Calculated properties

DFT (r2SCAN) run on HLiO3Y2 (Immm) finished: bulk modulus = 156 GPa
DFT (PBEsol) run on K2Li2SeTe (P4mm), uniaxial strain ∥ [110]: +1.2% finished: lowest optical phonon at the zone centre (negative if imaginary) = 79.05 cm⁻¹, mean electronic relative permittivity = 4.384, long-wavelength refractive index (mean over directions) = 2.094
TM run on MoTaW2 (Immm) finished: volume = 16 Å³/atom
hybrid DFT (HSE06) run on AlCsS2 (C2/c), uniaxial strain ∥ [010]: +2.4% finished: calculated smallest direct gap = 4.382 eV
DFT (r2SCAN) run on CsIn2RbSe4 (P-6m2) finished: density = 5.332 g/cm³, mean distance to the nearest neighbour = 2.978 Å, lattice constant a = 4.115 Å, lattice constant c = 16.23 Å, mean distance from the In site to its 6 nearest neighbours = 2.805 Å
PET-OMAD-S (machine-learned potential) run on BiK2S4Y (P2/m), uniaxial strain ∥ [100]: +2.25% finished: lowest optical phonon at the zone centre (negative if imaginary) = 59.81 cm⁻¹
DFT (r2SCAN) run on BV (I41/amd) finished: phonon-limited resistivity at 300 K = 13 μΩ cm; vs experiment: BV (CrB type, Cmcm): resistivity = 35 μΩ cm
DFT (r2SCAN) run on As3In4P (P-4m2) finished: energy of formation = -0.4 eV/atom
DFT (PBEsol) run on As3STi2 (P4mm) finished: energy of formation = -0.8 eV/atom
DFT (PBEsol) run on Mo4TaW3 (Pmmm), biaxial ε∥ = -0.75%, (100) plane (remark: without LO-TO splitting) finished: top optical phonon = 276 cm-1
PBE0 run on LaInOSe2 (Aem2) finished: calculated band gap = 2.7 eV
DFT (r2SCAN) run on Sc3ZrSn2 (P-4m2) finished: density = 5.403 g/cm³, mean distance to the nearest neighbour = 3.007 Å, lattice constant a = 4.260 Å, lattice constant c = 7.848 Å, mean distance from the Sn site to its 9 nearest neighbours = 3.049 Å
DFT (r2SCAN) run on CuInSrZn2 (Imm2), at the lattice parameters of SrAgZn2In finished: mean distance to the nearest neighbour = 2.763 Å, mean distance from the Cu site to its 5 nearest neighbours = 2.643 Å
HSE12 run on FeGeRhRu (F-43m) finished: density of states within about 0.2 eV of the Fermi level = 0.144 states/eV per atom, spin polarisation near the Fermi level = 98.47 %, shear modulus (Hill average) = 92.10 GPa, Young's modulus (Hill average) = 245.5 GPa, elastic constant C11 = 332.1 GPa, elastic constant C12 = 200.4 GPa
DFT (PBEsol) run on AgLuSeTe (R-3m) finished: hole mass (harmonic mean over directions) = 0.639 m_e
DFT (r2SCAN) run on Mg2Pd3Si (R-3m) finished: density = 6.862 g/cm³, mean distance to the nearest neighbour = 2.563 Å, lattice constant a = 5.428 Å, lattice constant c = 11.27 Å, mean distance from the Pd site to its 12 nearest neighbours = 2.802 Å
DFT (PBEsol) run on KO5SbZr (C2/c) finished: mean electron mass = 0.49 m_e
DFT (PBEsol) run on BeS4TeZn4 (R3m), uniaxial strain ∥ [11-20]: -3.6% finished: volume = 19 Å³/atom
mBEEF run on AlAs2Ga3Sb2 (Amm2) finished: calculated band gap = 0.4 eV
PET-OMat-S (machine-learned potential) run on TiAg3 (P63/mmc) finished: volume = 18 Å³/atom
r2SCAN+rVV10 run on MoTe8W3 (P-6m2) finished: lattice constant a = 7.073 Å, lattice constant c = 7.837 Å, density = 8.159 g/cm³, mean distance to the nearest neighbour = 2.721 Å
DFT (LDA) run on N2NiPb2 (Fmmm) finished: net moment = 0.0 μB/atom
PET-OMAD-S (machine-learned potential) run on Pb3Sn2S4Se (R3m) finished: shear modulus (Hill average) = 24.88 GPa, Young's modulus (Hill average) = 64.47 GPa, elastic constant C11 = 85.17 GPa, elastic constant C12 = 27.78 GPa, elastic constant C13 = 44.63 GPa, elastic constant C33 = 68.81 GPa
optB86b-vdW run on HgTi (P4/mmm) finished: net moment = 0.3 μB/atom